Q: What does r2SCAN meta-GGA give for ScInGaN3 in P3m1 (-0.75% uniaxial strain along [0001])?
A: The cell volume per atom is 11.1 A^3/atom.

Q: What does MACE-MPA-0 (machine-learned potential) give for W2RhNi in Pmm2?
A: The Voigt–Reuss–Hill shear modulus is 104.4 GPa, the Young's modulus (Voigt–Reuss–Hill average) is 279.1 GPa, the Hill-averaged Poisson ratio is 0.337, the aggregate compressional wave velocity VP is 5.233 km/s, the aggregate shear-wave velocity VS is 2.594 km/s and the Debye characteristic temperature from elastic data is 358.2 K.

Q: What does PET-MAD-S 1.6 (machine-learned potential) give for Y2GeS in I-42d (remark: without LO-TO splitting)?
A: The top zone-centre optical mode is 255 1/cm.

Task: estimate the r2SCAN meta-GGA result for FeSeS in Pmn21, No. 31 ([010], [001] shear strain component = +1.5%).
Answer: lowest zone-center optical phonon frequency (negative if imaginary) 165.0 1/cm, directionally averaged lattice thermal conductivity κL at 300 K 25.05 W m⁻¹ K⁻¹ and κl,avg (300 K, no isotope scattering) 27.75 W m⁻¹ K⁻¹

Task: estimate the evGW@r2SCAN result for Mg3Cd3Se2Te4 in P3m1 (+1% biaxial strain in the (0001) plane).
Answer: calculated min. direct gap 2.297 eV

Q: What does r2SCAN meta-GGA give for α-BaZrP2O8 in C2/m, No. 12?
A: The cell volume per atom is 15.0 A^3/atom.

Task: estimate the HSE06 hybrid DFT result for K3BiSe4 in Cmmm (remark: without LO-TO splitting).
Answer: top zone-centre optical mode 182 1/cm

Task: estimate the DFT (PBEsol) result for Pt4SeS3 in I-42m.
Answer: Voigt–Reuss–Hill shear modulus 30.36 GPa, Young's modulus (Voigt–Reuss–Hill average) 84.96 GPa, highest zone-center phonon frequency of the computed cell 445.2 1/cm, ΔH_mix relative to PtS (P42/mmc) and PtSe (P42/mmc) 16.24 meV per atom and Hill-averaged Poisson ratio 0.399